Computed values

ZnCd₄MgSe₃S₃ [Pm, monoclinic] by MACE-MPA-0 (machine-learned potential) → V/N 26.5 Å^3/atom